formula; symmetry; system; method; remark; result
AsIn2N; R3m, #160; under uniaxial strain of +2% in the [0001] direction; MACE-MPA-0 (machine-learned potential); -; "energy relative to the unstrained structure 2.810 meV atom⁻¹; tension-positive uniaxial stress 2.035 GPa"
orthorhombic palladium disulfide; -; -1.5% (001) biaxial strain; rev-vdW-DF2; -; "energy relative to the unstrained structure 3.693 meV atom⁻¹; mean biaxial stress (tension positive) -2.381 GPa"
NbP2Ta; Imm2, #44; -2.4% (010) biaxial strain; SevenNet-0 (machine-learned potential); -; "energy relative to the unstrained structure 15.46 meV atom⁻¹; mean biaxial stress (tension positive) -6.611 GPa"
Cu2InGaO4; P-3m1; -2.4% biaxial strain in the (0001) plane; PBE+D4; -; "energy relative to the unstrained structure 10.69 meV atom⁻¹; mean biaxial stress (tension positive) -5.596 GPa"
NbSSe; -; 2D sheet, both in-plane lattice constants changed by -0.5%; PET-OMAD-S (machine-learned potential); -; "energy relative to the unstrained structure 0.535 meV atom⁻¹; mean normal membrane stress (tension positive) -0.529 N/m"
Cd2SeTe; P3m1, #156; -1.6% (0001) biaxial strain; PBEsol; -; "energy relative to the unstrained structure 4.156 meV atom⁻¹; mean biaxial stress (tension positive) -1.285 GPa"
zinc-blende GaAs; F-43m; -3% biaxial strain in the (001) plane; PBE; -; "energy relative to the unstrained structure 15.12 meV atom⁻¹; mean biaxial stress (tension positive) -3.530 GPa"
Sb3ScSe2Te4; -; 2D sheet, in-plane uniaxial ε = +4.8%, ⊥ shortest lattice translation; PBE; -; "energy relative to the unstrained structure 8.379 meV atom⁻¹; uniaxial stress as force per unit width (positive for tension) 1.674 N/m"
AlN2Sc; P-6m2, #187; sheared by +1.5% between the [1-100] and [0001] axes; LDA; -; "energy relative to the unstrained structure 1.260 meV atom⁻¹; shear stress τ 2.367 GPa"
lithium orthotitanate; Cmcm, #63; under uniaxial strain of +1% in the [001] direction; rigid-ion Morse (force field); -; "energy relative to the unstrained structure 0.388 meV atom⁻¹; tension-positive uniaxial stress 1.237 GPa"
CdMg6O8Zn; P4/mmm, #123; under uniaxial strain of -2% in the [001] direction; PBEsol; -; "energy relative to the unstrained structure 3.089 meV atom⁻¹; tension-positive uniaxial stress -4.905 GPa"
Ge3Si3Sn2; Cm, #8; under uniaxial strain of -2% in the [100] direction; GFN1-xTB (tight binding); -; "energy relative to the unstrained structure 3.236 meV atom⁻¹; tension-positive uniaxial stress -2.053 GPa"
cubic barium titanate; Pm-3m, #221; -4.5% biaxial (001) strain at constant perpendicular cell length; PBEsol; -; "energy relative to the unstrained structure 81.02 meV atom⁻¹; mean biaxial stress (tension positive) -25.71 GPa"
ZnGeN2; P3m1; +0.8% uniaxial strain along [11-20]; PET-OMAD-S (machine-learned potential); -; "energy relative to the unstrained structure 0.509 meV atom⁻¹; tension-positive uniaxial stress 1.722 GPa"
Co3Ge2RuSi2; Cm, #8; -1% (001) biaxial strain; MACE-MPA-0 (machine-learned potential); -; "energy relative to the unstrained structure 2.035 meV atom⁻¹; mean biaxial stress (tension positive) -2.410 GPa"
Ba3SnTi2O9; P4/mmm; +1% biaxial strain in the (100) plane, other dimensions held; r2SCAN+D3(BJ)-ATM; -; "energy relative to the unstrained structure 3.362 meV atom⁻¹; mean biaxial stress (tension positive) 3.979 GPa"
AlBN2; Cm; -0.5% biaxial strain in the (001) plane; PBE; -; "energy relative to the unstrained structure 0.792 meV atom⁻¹; mean biaxial stress (tension positive) -2.670 GPa"
Ta4S3Se5; Pm; +0.5% biaxial strain in the (001) plane; PBE+D3(BJ); -; "energy relative to the unstrained structure 0.543 meV atom⁻¹; mean biaxial stress (tension positive) 1.088 GPa"
ThCu2Sn2; P4/nmm; -1% biaxial strain in the (001) plane; PET-OMat-S (machine-learned potential); -; "energy relative to the unstrained structure 1.102 meV atom⁻¹; mean biaxial stress (tension positive) -0.828 GPa"
S2Se2TiZr; -; 2D sheet, in-plane uniaxial ε = +0.5%, ⊥ shortest lattice translation; GFN1-xTB (tight binding); -; "energy relative to the unstrained structure 0.133 meV atom⁻¹; uniaxial stress as force per unit width (positive for tension) 0.223 N/m"
hexagonal tungsten trioxide; P6/mmm, #191; -3% (10-10) biaxial strain; SevenNet-0 (machine-learned potential); -; "energy relative to the unstrained structure 41.95 meV atom⁻¹; mean biaxial stress (tension positive) -15.19 GPa"
NbO10Ta3; Pmm2, #25; +0.5% (001) biaxial strain; PET-MAD-S 1.6 (machine-learned potential); -; "energy relative to the unstrained structure 0.705 meV atom⁻¹; mean biaxial stress (tension positive) 1.808 GPa"
Ga2SeS; P63mc; -0.5% biaxial strain in the (0001) plane; PET-MAD-S 1.6+D3(BJ) (machine-learned potential); -; "energy relative to the unstrained structure 0.491 meV atom⁻¹; mean biaxial stress (tension positive) -0.694 GPa"
silicon carbide; Pmm2, #25; +1.2% (010) biaxial strain; r²SCAN; doubtful; energy relative to the unstrained structure 3.578 meV atom⁻¹
cubic silicon nitride; -; -0.75% (001) biaxial strain; PBEsol; -; "energy relative to the unstrained structure 1.757 meV atom⁻¹; mean biaxial stress (tension positive) -4.555 GPa"
Ge2HfO8Zr; Pmmm, #47; -1% (001) biaxial strain; PET-OMAD-S+D3(BJ) (machine-learned potential); -; "energy relative to the unstrained structure 4.025 meV atom⁻¹; mean biaxial stress (tension positive) -6.013 GPa"
HgZnTe2; P-4m2; -4.5% uniaxial strain along [001], other dimensions held; PET-OMat-S (machine-learned potential); -; "energy relative to the unstrained structure 10.90 meV atom⁻¹; tension-positive uniaxial stress -2.414 GPa"
PbS3Si; R3c, #161; under uniaxial strain of +2% in the [0001] direction; WC; -; "energy relative to the unstrained structure 0.310 meV atom⁻¹; tension-positive uniaxial stress 0.235 GPa"
beta-bismuth trifluoride; -; +2% (001) biaxial strain; PET-OMAD-S+D3(BJ) (machine-learned potential); -; "energy relative to the unstrained structure 4.814 meV atom⁻¹; mean biaxial stress (tension positive) 2.884 GPa"
α-NiS; P63/mmc; -1% biaxial strain in the (0001) plane; MACE-MPA-0 (machine-learned potential); -; "energy relative to the unstrained structure 1.643 meV atom⁻¹; mean biaxial stress (tension positive) -1.964 GPa"
S3Se5W4; P3m1, #156; +1.5% (0001) biaxial strain; PBE+D3(BJ); -; "energy relative to the unstrained structure 6.344 meV atom⁻¹; mean biaxial stress (tension positive) 3.679 GPa"
zinc-blende cadmium sulfide; -; +3% biaxial (111) strain at constant perpendicular cell length; Stillinger-Weber (force field); -; "energy relative to the unstrained structure 20.36 meV atom⁻¹; mean biaxial stress (tension positive) 4.151 GPa"